DFT results

crystal; space group; system; expt.; theory; remark; result
A-type yttrium sesquioxide; P3̄m1; Cd on the Y site, 1 in 18; -; GGA-PBEsol; -; "net spin moment of the cell 0.926 μB; largest spin moment on one atom 0.104 μB"
WMo₂S₆; -; nanosheet; -; GGA-PBEsol; -; "theoretical widest gap near the Fermi level 1.739 eV; theoretical gap between filled and empty levels 1.739 eV"
Y₃Au₂Al₇; R3̄m; Li on the Au site, 16.7% Li; -; HSE; -; density of states within about 0.4 eV of the Fermi level 0.279 states/eV per atom
B2 CoFe; Pm3̄m; -; ordered moment = 2.9 μB (for Fe); GGA-PBEsol; -; "density of states within about 0.4 eV of the Fermi level 0.868 states/eV per atom; spin polarisation near the Fermi level -64.79 %; largest spin moment on one atom 2.764 μB"
Ge₂TeS₃; C2; -; -; HSE; -; theoretical band gap 2.64 eV
Y2IrNi; Amm2; (010) surface, 7.7 Å film; -; MGGAC; -; density of states within about 0.2 eV of the Fermi level 0.567 states/eV per atom
Hf₃Zr₃Co₄Si₆; Amm2; Ni on the Co site (site 2 of 2), 1 in 12; -; r²SCAN; -; "lattice constant a 12.80 Å; lattice constant b 3.817 Å; lattice constant c 9.957 Å; mean distance from the doped site to its 4 nearest neighbours 2.327 Å; change in volume per atom 0.044 %"
CoNiCuAl2; P3m1; (11-20) surface, 7.8 Å film; -; r2SCAN+rVV10; -; density of states within about 0.2 eV of the Fermi level 0.668 states/eV per atom
SrSn₂Te₃; P3̄m1; neutral Sn vacancy, 24-atom cell, from the pure elements; -; GGA-PBEsol; -; formation energy 1.55 eV
SrCuMnGe2; I-4m2; (100) surface, 8.4 Å film; -; r²SCAN; -; work function 3.82 eV
Zr₅NiSb₃; P6₃/mcm; Zn on the Ni site, 1 in 4; -; GGA-PBEsol; -; density of states within about 0.4 eV of the Fermi level 0.623 states/eV per atom
NaLiTa₂S₄; P3̄m1; neutral Li vacancy, 72-atom cell; -; HSE; doubtful; net spin moment of the cell 1 μB
(101̄0) ScHf₂N₃ surface; P3̄m1; 11.0 Å film; -; r²SCAN; -; work function 4.17 eV
InSb₂O₄Br; P4/mmm; -; -; M06-2X; -; "theoretical widest gap near the Fermi level 4.357 eV; theoretical gap between filled and empty levels 4.357 eV"
(101̄0) Fr₂ThI₆ surface; P3̄m1; 21.8 Å film; -; r²SCAN; -; surface energy 0.08 J/m²
D022 titanium trialuminide; I4/mmm; Mn on the Ti site, 1 in 9; -; MS1; -; "density of states within about 0.4 eV of the Fermi level 0.435 states/eV per atom; spin polarisation near the Fermi level 0.43 %; largest spin moment on one atom 2.849 μB"
RuCu₂Al₆; P3̄m1; -; -; PET-MAD-S 1.6 (machine-learned potential); -; "elastic constant C44 46.68 GPa; Poisson's ratio (Hill average) 0.299; longitudinal speed of sound in a polycrystal 6.188 km/s; transverse speed of sound in a polycrystal 3.313 km/s; elastic Debye temperature 435.1 K"
Mg8Pd2Sn3; Cmmm; (100) surface, 4.3 Å film; -; r2SCAN+rVV10; -; density of states within about 0.2 eV of the Fermi level 0.305 states/eV per atom
La₄Y₄SnGe₃O₂; Amm2; -; -; GAM; doubtful: it includes the strain energy of another functional's geometry; formation energy -1.05 eV per atom
Ti₃TaCo₈; R3m; neutral Co vacancy (site 1 of 4), 36-atom cell; -; r²SCAN; doubtful; "density of states within about 0.4 eV of the Fermi level 1.173 states/eV per atom; spin polarisation near the Fermi level -22.29 %; net spin moment of the cell 23.82 μB; largest spin moment on one atom 1.594 μB"
Au4In3Sb; I4/mmm; Ag substituting for In (site 1 of 2), 1 in 12; -; GGA-PBEsol; -; substitution energy 0.78 eV
In₂GaAl₃P₆; Pm; Si on the In site (site 2 of 2), 1 in 4; -; rev-vdW-DF2; doubtful: it includes the strain energy of another functional's geometry; substitution energy 0.90 eV
TaNi₂Al₅; I4/mmm; -; -; GGA-PBEsol; -; bulk modulus 150 GPa
(110) CaZn₂Al₂ surface; P4/nmm; 6.2 Å film; -; PET-OMat-S (machine-learned potential); -; surface energy 0.87 J/m²